First-principles data

1. Be2Cd3Se2Te3 in No. 160: HSEsol theoretical band gap 1.31 eV
2. strontium iridium oxide Sr6IrO in No. 162, under uniaxial strain of +1.6% in the [0001] direction, other dimensions fixed: vdW-DF2 density of states N(E) averaged over approximately EF ± 0.2 eV 0.608 states/eV per atom, strain energy 1.947 meV atom⁻¹, applied uniaxial stress (σ > 0 for tension) 0.915 GPa